First-principles data

compound, symmetry, system, theory, remark, result
hydroxylated (0001) surface of hexagonal La2O3 with 10.0 OH groups per nm², -, "I atom (in H2ISi; bonded to Si) of reacted SiH2I2 (split into H2ISi (on O) and I (on La)), surface concentration Γ = 0.83 nm⁻²", r2SCAN on r2SCAN+rVV10 geometries, "one of several forms of this termination; the surface is metastable, as it has a lower form; other products may be lower", Bader atomic charge q(I) in the electronic ground state -0.62 e
YAl3N4, Cm, "Pt replacing Y, ordered structure, atoms exchanged with the bulk elements", rev-vdW-DF2 with HSE06 band edges, not checked against measurements, midgap formation energy 5.18 eV; favored charge state for the Fermi level at the gap center 0.00 e
gas-phase abstraction Ru(MeCp)2 + CH3 → Ru(cyclo[C(CH2)CHCHCHCH])(MeCp) + CH4, -, -, ωB97X-D3(BJ), -, "reaction entropy ΔS_r (298 K, 1 bar) -0.7 J/(mol K); zero-point vibrational energy contribution to the heat of reaction 3.2 kJ/mol"
amorphous Ga-Zn-O with Ga:Zn = 1:2, -, "O atom (neighbours Ga at 1.85 Å (which has 4 O), Zn at 1.93 Å (4 O), Zn at 1.94 Å (4 O)), melt-quench model no. 7, without defects, 1 eV smearing, energy calibration from the experimental ZnO peak position", r2SCAN with a full core hole, not checked against measurements; a learned potential made the glass, "oxygen K-edge photoabsorption cross section at peak 1 of 2 1.18 Mb; O K-edge XANES peak height (absolute cross section, 2nd of 2 peaks) 0.49 Mb"
Si2CN4, Aea2, Fe interstitial, DD-RSH-CAM, a lower state may be missing; less sure for a partly filled d or f shell; a charge may not be stable; the carriers may be the host's own; this method missed its lab check, (+3/+2) level relative to the valence band maximum 0.01 eV; (+3/+2) level's depth below the conduction band minimum 7.45 eV; (−3/−4) level relative to the valence band maximum 7.17 eV; (−3/−4) level's depth below the conduction band minimum 0.29 eV
gas-phase conversion of CoCl2 to Co(CH3O)Cl via protonolysis by CH3OH with release of HCl, -, -, PBE0-D3(BJ)//ωB97X-D3(BJ), the same calculation in ωB97M-V missed its lab check on transition metals' reaction enthalpies, enthalpy change of the reaction at 298 K 60.9 kJ/mol
"wurtzite Al0.67Sc0.33N (0001) film on a Pt(111) bottom contact and under a Pd(111) top contact, electrodes shorted", -, "8 cation planes thick, ordered alloy with zigzag chains of the rarer cation, fcc Pt and fcc Pd strained to fit the film, abrupt single-domain model, polarized toward the top interface, planes counted from the interface that the polarization points away from", r2SCAN+rVV10, not checked against measurements, Fermi-level density of states of cation layer 1 0.020 per eV per cation; Fermi-level density of states of cation layer 2 0.0029 per eV per cation; Fermi-level density of states of cation layer 3 0.00036 per eV per cation; Fermi-level density of states of cation layer 4 9.6e-05 per eV per cation; Fermi-level density of states of cation layer 5 0.00033 per eV per cation; Fermi-level density of states of cation layer 6 0.00087 per eV per cation
Si-site vacancy in the interface region of SiO2 on a 4H-SiC(1-100) substrate, -, "1.0 Å from interface 1 inside the 4H-SiC, coordinated by 3 C and 1 O", HSE06, one site in one model; the defect moves or rebonds away from this site; includes a wider rearrangement of the stack; this method missed its lab check, U_eff (q = +1) 0.70 eV; U_eff (q = 0) 0.67 eV
InAs (F-43m) with 6.25% of the As atoms replaced by Cl (1.1×10²¹ cm⁻³), -, "periodic array of neutral dopants, at the undoped r2SCAN+rVV10 lattice, site symmetry mm2, no spin-orbit coupling", HSE06 on r2SCAN geometries, not checked against measurements; the host is distorted throughout the cell, shift of the lowest VBM sublevel (doped − undoped) -0.215 eV; spectral weight in the lowest-energy level arising from valence band edge splitting 51 %; doping-induced shift of the second-lowest VBM-derived level 0.033 eV; spectral weight of the second-lowest VBM-derived level 27 %
InAlP2, P-4m2, interstitial Ru, r2SCAN with HSE06 band edges, a lower state may be missing; such peaks were too low in GaN, photoluminescence peak energy for radiative recombination of a conduction-band electron with the defect in charge state +1 0.90 eV
a free-standing (100) film of 6 cation layers cut from polar orthorhombic (Pca21) HfO2, -, "polar axis c, 1×2 cell, bare, doped with 2 Dy for Hf and 1 O vacancy per 51 Å² cell, dopants in the outermost cation layer", r2SCAN+rVV10, not checked against measurements; the doped film is only metastable, "mean Δ bond vector, doped vs undoped, in cation layer 1 from the dopant-side face 0.55 Å; mean Δ bond vector, doped vs undoped, in cation layer 2 from the dopant-side face 0.15 Å; mean Δ bond vector, doped vs undoped, in cation layer 3 from the dopant-side face 0.04 Å; mean Δ bond vector, doped vs undoped, in cation layer 4 from the dopant-side face 0.01 Å; mean Δ bond vector, doped vs undoped, in cation layer 5 from the dopant-side face 0.01 Å; mean Δ bond vector, doped vs undoped, in cation layer 6 from the dopant-side face 0.01 Å"
rhombohedral perovskite LaAlO3, -, "Bi replacing Al, M_tot = 0 μ_B at q = +2, M_tot = 1 μ_B at q = +1", HSE06 + one-dimensional multiphonon theory, "one charge is never the lowest (negative U); such values missed their lab check badly, and real capture can be far faster", "hole capture cross section by direct multiphonon emission at 300 K for the defect in charge state +1 1.7e-22 cm²; hole capture cross section by direct multiphonon emission at 150 K for the defect in charge state +1 2.1e-23 cm²; hole capture cross section by direct multiphonon emission at 450 K for the defect in charge state +1 1.4e-21 cm²; hole trapping coefficient at 300 K via direct multiphonon emission, trap charge state +1 prior to capture 1.3e-15 cm³/s; E_a(σ_p) near 300 K, q = +1 before capture 0.11 eV"
amorphous In-Zn-O with In:Zn = 1:1, -, "O atom (neighbours Zn at 1.96 Å (which has 4 O), In at 2.11 Å (5 O), In at 2.17 Å (4 O), In at 2.37 Å (6 O); 2.52 Å from the defect) at an O vacancy (charge +2; the missing O was bonded to 4 In; nearest metals In at 2.2 Å, In at 2.3 Å, In at 2.4 Å, In at 2.8 Å and Zn at 3.2 Å)", HSE06 ΔSCF on r2SCAN geometries, "not checked against measurements; a learned potential made the glass; without the cell's charged background, about 0.2 eV higher per unit of positive charge", "E_B(O 1s) − ⟨E_B(O 1s, defect-free film)⟩ 1.03 eV"
amorphous Ga-Zn oxide (Ga:Zn = 2:1), -, "Zn atom (bonded to 4 O at 1.90 to 2.00 Å), defect-free, quenched sample 4", LAK on r2SCAN geometries, such values missed their lab check; a learned potential made the glass, ⁶⁷Zn quadrupolar coupling constant C_Q 16.8 MHz
monoclinic ZrO2, P21/c, "Ta on Zr's site next to a vacancy of O, charge 0, spin 1/2, on the O site with 4 Zr at a mean 2.21 Å, about C1 symmetry, nucleus: Zr with 6 O at 2.04 to 2.31 Å, 3.32 Å from the atom with the most spin", HSE06, hardly checked against measurements for such a metal; the isotropic part lacks core polarization, ⁹¹Zr dipolar hyperfine term T (A∥ = a_iso + 2T) 2.14 MHz
bilayer of PtSSe (Se-Pt-S from the bottom) on PtSSe (S-Pt-Se from the bottom) sliding from AbC AbC to AbC BcA stacking, -, "stacking sequence read from the bottom up, capital letters denote anions", r2SCAN+rVV10, not checked against measurements, fixed lattice constant (a = a_monolayer) 3.607 Å; magnitude of the dipole-induced potential step across an isolated PtSSe layer on this lattice 0.737 V; interlayer binding energy in AbC AbC stacking 18.20 meV/Å^2; sliding barrier out of AbC AbC stacking 16.67 meV per unit cell; interlayer sliding barrier per area (AbC AbC start) 1.480 meV/Å^2; sliding barrier out of AbC BcA stacking 16.21 meV per unit cell
IrO2, P42/mnm, "vacancy-assisted Mn migration, occupying the Ir lattice site, associated with a missing Ir atom", PBEsol on r2SCAN geometries, the same calculation in r2SCAN missed its lab check; a saddle isn't fully relaxed; a lower path may be missing, Q at fixed vacancy concentration 4.22 eV
the gas-phase abstraction RuF5 + CH3 → RuF4 + CH3F, -, -, ωB97X-D3(BJ), -, R_Ru–F (reacting bond in reactant 1) 1.83 Å; MBO of the reacting Ru–F bond in reactant 1 0.89; Hirshfeld charge q_Ru in reactant 1 1.02 e
W, Im-3m, "randomly distributed Ta_W substitutional defects, c = 25.0/100 per lattice site", PBEsol, -, "root-mean-square displacement of atoms from their ideal lattice positions 0.03 Å; maximum principal strain of any cell against the equal-volume ideal crystal, uncertainty up to 2 percentage points 0.2 %"
TiSi2, Cmcm, "diffusion of interstitial Br, at the energy minimum Br displaces one Si atom and sits on its lattice site", r2SCAN, "not checked against measurements; the lowest interstitial has a host atom off its site, which may take a high barrier to reach; the small cell strains the saddle, raising its energy; one hop wasn't confirmed by a DFT saddle, so a barrier may be higher; a lower path may have been missed; reaching this path from the most stable site may cost more", classical (010) in-plane migration barrier (no ZPE) 1.56 eV; E_m in the (010) plane (incl. ZPE) 1.55 eV
"free-standing ZrO2 slab (parent phase: tetragonal P42/nmc, orientation: (101), cation layers: 6)", -, "Miller indices referred to the 3.6 × 3.6 × 5.2 Å cell, unpassivated, 1 Sn_Zr per 45 Å² surface cell, dopants in the middle layers", r2SCAN+rVV10, not checked against measurements, mean effective co-ordination number of tin 5.0; average bond length around tin 2.047 Å; average Bader charge on the tin atoms 2.55 e; avg. bond-vector change (far from dopants) 0.05 Å
diamond cubic Si, Fd-3m, "complex formed by Se at a substitutional site and Zn at a substitutional site, charge +1, spin 1/2, about Cs symmetry, nucleus: Si with 4 Si at 2.35 to 2.37 Å, 2.35 Å from the atom with the most spin, mean of 2 alike", HSE06, probably depends on the cell's size, local spin population from Voronoi analysis 0.038 electrons; s-orbital spin population in the atom's PAW sphere 0.001 electrons; N_p↑ − N_p↓ in the atom's PAW sphere 0.015 electrons; N_d↑ − N_d↓ in the atom's PAW sphere 0.003 electrons
the second transition state in the aqueous cleavage of the Sn-O bond of Sn(OH)3-OSn(OH)3 (a cluster model of SnO2) by F⁻, -, "4 further explicit waters, etchant at 1 mol/L, a path on which the metal first binds the new group; at this point: Sn-O breaks", ωB97M-V/SMD//B3LYP-D4, -, Sn–O(leaving group) Wiberg bond index 0.04; IAO charge on the central Sn atom 2.00 e; intrinsic atomic orbital (IAO) charge of the departing oxygen -0.91 e
SiH2CH3 adsorbed on Si-terminated MnP-type RhSi(011) (axes b < a < c) precovered with 4.4 CH2CHCH2 per nm², -, slab area 1.58 × 10⁻¹⁴ cm² per cell, rev-vdW-DF2, -, minimum bond length from adsorbed-species silicon to surface rhodium 2.35 Å; minimum bond length from adsorbed-species hydrogen to surface rhodium 1.71 Å; intramolecular C–H bond length of the adsorbed species 1.10 Å; intramolecular C–Si bond length of the adsorbed species 1.89 Å; length of the longest Si-H bond within the adsorbed species 1.76 Å